{"formula": "CuAgIrBr6", "sg": "R3", "case": "+2.4% biaxial strain in the (0001) plane", "xc": "optPBE-vdW", "remark": "doubtful: the smearing may have much effect on the result", "magnetization M [μB per atom]": 0.1}
{"formula": "triclinic Al2As2Ga3InSb4", "sg": "P1", "case": "uniaxially strained by -1% along [010]", "xc": "MACE-MPA-0 (machine-learned potential)", "strain energy [meV/atom]": 0.624, "uniaxial stress σ (positive in tension) [GPa]": -0.695}
{"formula": "Cs3H2F", "sg": "P-3m1", "xc": "DFT-PBEsol", "volume per atom [Å³ per atom]": 29}
{"formula": "trigonal AgAlO5Sc2", "sg": "P3m1", "xc": "DFT-r2SCAN", "harmonic average of the effective mass of holes over crystal directions [m₀]": 1.629}
{"formula": "tetragonal FHMg", "sg": "P4/nmm", "xc": "SevenNet-l3i5 (machine-learned potential)", "volume per atom [Å³ per atom]": 10}
{"formula": "MoAg", "sg": "Pm-3m", "xc": "DFT-PBEsol", "density of states within about 0.2 eV of the Fermi energy [states/eV per atom]": 1.343, "Fermi velocity averaged over the Fermi surface [10⁵ m/s]": 4.055, "energy relative to the Pmma phase [meV/atom]": 453.9}
{"formula": "monoclinic Cu2HfSe4Tl2", "sg": "C2/m", "xc": "SevenNet-0 (machine-learned potential)", "E_form [eV atom⁻¹]": -0.7}
{"formula": "trigonal As2Co2Ti", "sg": "P-3m1", "case": "uniaxially strained by +0.5% along [1-100]", "xc": "DFT-PBEsol", "volume per atom [Å³ per atom]": 14}
{"formula": "orthorhombic NiSi4Ta2Ti", "sg": "Pmm2", "xc": "DFT-PBEsol", "unit cell dimension a [angstrom]": 3.389, "b-axis lattice constant [angstrom]": 7.413, "lattice constant c [angstrom]": 4.544, "volumetric mass density [g cm⁻³]": 8.447, "average nearest-neighbor distance [angstrom]": 2.485, "smallest first-neighbour distance of titanium [angstrom]": 2.574}
{"formula": "Ba5YC6", "sg": "C2/m", "case": "+0.75% uniaxial strain along [010]", "xc": "DFT-r2SCAN", "density of states within about 0.4 eV of the Fermi energy [states/eV per atom]": 1.057}
{"formula": "TaAgCu", "sg": "P4/nmm", "case": "-1.5% uniaxial strain along [100]", "xc": "PBEsol+SOC", "calculated Eg [eV]": 0.0}
{"formula": "cubic AgF3Mn", "sg": "Pm-3m", "xc": "DFT (LDA)", "K0 [GPa]": 111}
{"formula": "YIn3AlN5", "sg": "Imm2", "case": "on the lattice of ScIn3AlN5", "xc": "DFT-r2SCAN", "harmonic average of the effective mass of holes over crystal directions [m₀]": 0.630, "shear modulus (VRH average) [GPa]": 42.98, "aggregate Young's modulus Y (VRH) [GPa]": 119.2, "Hill-averaged Poisson ratio": 0.387, "longitudinal wave speed cL in a polycrystal [km s⁻¹]": 6.137}
{"formula": "trigonal Cl6Mg2Pb", "sg": "P-31m", "case": "shear strain of +1.12% between the [1-100] and [11-20] directions", "xc": "BEEF-vdW", "calculated minimum direct energy gap [eV]": 4.370}
{"formula": "triclinic C6H12N2PdS4", "sg": "P-1", "case": "biaxially strained by -3% in the (100) plane", "xc": "HSE06+D3", "calculated Eg [eV]": 3.4}
{"formula": "orthorhombic ordered In0.6Al0.4P0.6Sb0.4", "sg": "Imm2", "case": "uniaxially strained by +1% along [100]", "xc": "evGW0@r²SCAN", "calculated minimum direct energy gap [eV]": 1.189}
{"formula": "rhombohedral GeLiP", "sg": "R3m", "xc": "DFT-r2SCAN", "calculated Eg [eV]": 0.6}
{"formula": "orthorhombic BrCl3Sn", "sg": "Pmn21", "case": "1 GPa", "xc": "HSE06+D3", "unit cell dimension a [angstrom]": 7.620, "b-axis lattice constant [angstrom]": 6.635, "lattice constant c [angstrom]": 6.261, "volumetric mass density [g cm⁻³]": 3.200, "average nearest-neighbor distance [angstrom]": 2.317, "smallest first-neighbour distance of chlorine [angstrom]": 2.291}
{"formula": "rhombohedral CsO3RbSn2", "sg": "R-3m", "xc": "MACE-MPA-0+D3(BJ) (machine-learned potential)", "remark": "without LO-TO splitting", "highest-frequency Γ mode without LO–TO splitting [cm^-1]": 590}
{"formula": "In2Si2O7", "sg": "Fd-3m", "case": "+2% biaxial strain in the (001) plane", "xc": "DFT-r2SCAN", "harmonic average of the effective mass of holes over crystal directions [m₀]": 1.599, "strain energy [meV/atom]": 11.30, "average in-plane stress (tensile positive) [GPa]": 9.636}
{"formula": "tetragonal Ag3BiSe4", "sg": "I-42m", "xc": "DFT-HSE06", "density of states within about 0.2 eV of the Fermi energy [states/eV per atom]": 0.221}
{"formula": "Na2TlBr3", "sg": "Immm", "xc": "DFT-PBEsol", "remark": "without LO-TO splitting", "highest-frequency Γ mode without LO–TO splitting [cm^-1]": 154}
{"formula": "rhombohedral S2Ta", "sg": "R-3m", "xc": "BEEF-vdW", "density of states within about 0.2 eV of the Fermi energy [states/eV per atom]": 0.532}
{"formula": "KSbF6", "sg": "R-3", "case": "on the lattice of KUF6", "xc": "DFT-PBEsol", "elastic stiffness coefficient c33 [GPa]": 7.22, "elastic stiffness coefficient c44 [GPa]": 5.23, "Hill-averaged Poisson ratio": 0.362, "longitudinal wave speed cL in a polycrystal [km s⁻¹]": 1.739, "transverse elastic wave velocity in the polycrystal [km s⁻¹]": 0.810, "ΘD (elastic) [K]": 105.9}
{"formula": "WMoO6", "sg": "R3m", "xc": "v2-sregTM", "calculated Eg [eV]": 2.2}
{"formula": "tetragonal Co3Pt", "sg": "I4/mmm", "case": "ε = -4.5% along [001], all other strain components zero", "xc": "BEEF-vdW", "magnetization M [μB per atom]": 1.4}
{"formula": "orthorhombic GaHgMgTi", "sg": "Pmmm", "xc": "DFT-PBEsol", "density of states within about 0.2 eV of the Fermi energy [states/eV per atom]": 0.469, "Fermi velocity averaged over the Fermi surface [10⁵ m/s]": 4.267, "shear modulus (VRH average) [GPa]": 49.96, "aggregate Young's modulus Y (VRH) [GPa]": 127.1, "Hill-averaged Poisson ratio": 0.272, "longitudinal wave speed cL in a polycrystal [km s⁻¹]": 4.419}
{"formula": "orthorhombic LiScTe2", "sg": "Pnnm", "xc": "DFT-r2SCAN", "relative energy vs. P-3m1 ordering [meV/atom]": 39.54}
{"formula": "tetragonal InMgSbSn", "sg": "P4mm", "case": "uniaxially strained by -1.5% along [001]", "xc": "DFT-r2SCAN", "unit cell dimension a [angstrom]": 3.379, "lattice constant c [angstrom]": 8.975, "volumetric mass density [g cm⁻³]": 6.152, "average nearest-neighbor distance [angstrom]": 3.183, "smallest first-neighbour distance of magnesium [angstrom]": 3.098, "longest Mg bond length in the first coordination shell [angstrom]": 3.379}
{"formula": "orthorhombic CCoScSi", "sg": "Pmc21", "xc": "DFT-r2SCAN", "volume per atom [Å³ per atom]": 14}
{"formula": "rhombohedral ordered ScAs0.5Sb0.5", "sg": "R-3m", "xc": "DFT-r2SCAN", "longitudinal wave speed cL in a polycrystal [km s⁻¹]": 5.284, "transverse elastic wave velocity in the polycrystal [km s⁻¹]": 3.061, "ΘD (elastic) [K]": 355.9}
{"formula": "monoclinic Au2CuIn2", "sg": "C2/m", "xc": "DFT-PBEsol", "unit cell dimension a [angstrom]": 4.515, "b-axis lattice constant [angstrom]": 4.413, "lattice constant c [angstrom]": 9.170, "volumetric mass density [g cm⁻³]": 12.63, "average nearest-neighbor distance [angstrom]": 2.723, "angle between the a and c axes of the conventional cell [degrees]": 98.70}